- N2H4* → NH2NH* + H* on Mo(110) already carrying 10.7 × 10¹⁴ O adatoms/cm², 1.12 nm² cell: r2SCAN+rVV10//rev-vdW-DF2 (remark: the same calculation in rev-vdW-DF2 missed its lab check on clean surfaces' barriers; the layer rearranges into a lower form than its reference; the layer has a lower arrangement that the search missed; the barrier may be too high, as the path starts above the reactants' lowest state) activation barrier for the back reaction starting from separately adsorbed products 1.89 eV